DFT results

## In3GaP4 (I-42m), (100) surface, 5.8 Å film
MS-PBEl results
remark: doubtful: it includes the strain energy of another functional's geometry
specific surface energy: 0.77 J m⁻²

## (10-11)-oriented Y₂C electride surface (R-3m), film thickness 9.1 Å
GGA-PBEsol results
specific surface energy: 1.28 J m⁻²

## (101)-oriented tetragonal Au₈Al surface (I4/mmm), film thickness 3.6 Å
GGA-PBEsol results
specific surface energy: 1.22 J m⁻²

## MgSc6Cu5 (Cmmm), (010) surface, 6.9 Å film
GGA-PBEsol results
specific surface energy: 1.40 J m⁻²

## Ti2Mo2Ru (I4/mmm), (110) surface, 6.5 Å film
PET-MAD-S 1.6 (machine-learned potential) results
specific surface energy: 2.85 J m⁻²

## (001)-oriented tetragonal YC₂ surface, film thickness 6.1 Å
r2SCAN+rVV10 results
specific surface energy: 1.28 J m⁻²

## (10-10)-oriented hexagonal Zn₃S₂Te surface (P6₃mc), film thickness 10.3 Å
r²SCAN results
specific surface energy: 0.58 J m⁻²

## (110)-oriented monoclinic Sr₄SSe₃ surface (P2/c), film thickness 11.0 Å
GGA-PBEsol results
specific surface energy: 0.63 J m⁻²

## (100)-oriented tetragonal Mn₂Ga₅ surface (P4/mbm), film thickness 4.3 Å
r²SCAN results
specific surface energy: 1.11 J m⁻²

## Ir5Pt (Cmmm), (010) surface, 17.3 Å film
vdW-DF-cx results
remark: doubtful: it includes the strain energy of another functional's geometry
specific surface energy: 4.11 J m⁻²

## (001)-oriented monoclinic RuAsSe surface (P2₁), film thickness 8.5 Å
r²SCAN results
specific surface energy: 1.02 J m⁻²

## (10-10)-oriented trigonal Sr₂CdO₃ surface (P-3m1), film thickness 9.2 Å
HSE06 results
specific surface energy: 1.23 J m⁻²

## (100)-oriented tetragonal YZnRhGe₂ surface (I-4m2), film thickness 8.0 Å
SevenNet-0 (machine-learned potential) results
specific surface energy: 0.88 J m⁻²

## MgZn3S4 (Cm), (010) surface, 3.8 Å film
PET-OMAD-S (machine-learned potential) results
specific surface energy: 0.42 J m⁻²

## (010)-oriented orthorhombic Pb₅S₂SeTe₂ surface (Imm2), film thickness 12.4 Å
SevenNet-0 (machine-learned potential) results
specific surface energy: 0.09 J m⁻²

## (110)-oriented tetragonal Y₅Ag surface (P4/mmm), film thickness 7.5 Å
GGA-PBEsol results
specific surface energy: 1.04 J m⁻²

## AuSnBi (F-43m), (110) surface, 7.2 Å film
vdW-DF-C09 results
specific surface energy: 0.69 J m⁻²

## (100)-oriented tetragonal Rb₂CdF₂Cl₂ surface (I4/mmm), film thickness 6.9 Å
GGA-PBEsol results
specific surface energy: 0.28 J m⁻²

## La3Ta2N6 (I4/mmm), (101) surface, 7.9 Å film
optB88-vdW results
remark: doubtful: it includes the strain energy of another functional's geometry
specific surface energy: 1.50 J m⁻²

## (100)-oriented orthorhombic MgCd₂O₃ surface (Cmc2₁), film thickness 10.5 Å
SevenNet-l3i5+D3(BJ) (machine-learned potential) results
specific surface energy: 1.04 J m⁻²

## (100)-oriented tetragonal In₂AsSb surface (P4/nmm), film thickness 8.5 Å
PET-MAD-S 1.6 (machine-learned potential) results
specific surface energy: 0.41 J m⁻²

## (110)-oriented orthorhombic Zr₂Pt₃Si₄ surface (Cmce), film thickness 10.1 Å
r²SCAN results
specific surface energy: 1.44 J m⁻²

## (10-10)-oriented trigonal TaNbW₄ surface (P-3m1), film thickness 11.7 Å
GGA-PBEsol results
specific surface energy: 3.67 J m⁻²

## (100)-oriented orthorhombic Y₃Ni surface (Pnma), film thickness 10.2 Å
GGA-PBEsol results
specific surface energy: 1.25 J m⁻²